{"compound": "MnTiTe3", "space_group": "R-3", "method": "r2SCAN+rVV10", "magnetic moment [μB per atom]": 0.00}
{"compound": "BiCoOsO6", "space_group": "P312", "method": "r2SCAN+U", "magnetic moment [μB per atom]": 0.22}
{"compound": "Ni2P2O7", "space_group": "C2/m", "method": "r2SCAN+U", "magnetic moment [μB per atom]": 0.00}
{"compound": "CeMn(PO4)2", "space_group": "P-3m1", "method": "r2SCAN+U", "magnetic moment [μB per atom]": 0.42}
{"compound": "La2MgCo9", "space_group": "R3m", "method": "DFT (r2SCAN)", "magnetic moment [μB per atom]": 1.10}
{"compound": "La4ScZn", "space_group": "P4/mmm", "method": "DFT (r2SCAN)", "magnetic moment [μB per atom]": 0.03}
{"compound": "BaHgNpBr6", "space_group": "P312", "method": "r2SCAN+rVV10", "magnetic moment [μB per atom]": 0.33}
{"compound": "K2Ce2InS6", "space_group": "C2/m", "method": "r2SCAN+rVV10", "magnetic moment [μB per atom]": 0.09}
{"compound": "GdGaI", "space_group": "P-3m1", "method": "r2SCAN+rVV10", "magnetic moment [μB per atom]": 0.00}
{"compound": "Mg2RhIrO6", "space_group": "R3", "method": "DFT (r2SCAN)", "magnetic moment [μB per atom]": 0.20}
{"compound": "NiCo2FeSe6", "space_group": "R3", "method": "DFT (r2SCAN)", "magnetic moment [μB per atom]": 0.30}
{"compound": "Y8Ag2In", "space_group": "C2/m", "method": "DFT (r2SCAN)", "magnetic moment [μB per atom]": 0.09}
{"compound": "Fe2O(BO3) warwickite", "space_group": "P21/c", "method": "r2SCAN+U", "magnetic moment [μB per atom]": 0.00}
{"compound": "Nb2VFe3", "space_group": "R-3m", "method": "DFT (r2SCAN)", "magnetic moment [μB per atom]": 0.00}
{"compound": "RaLaCrTiO6", "space_group": "F-43m", "method": "r2SCAN+U", "magnetic moment [μB per atom]": 0.00}
{"compound": "Fr2PaPo3", "space_group": "C2/m", "method": "r2SCAN+rVV10", "magnetic moment [μB per atom]": 0.00}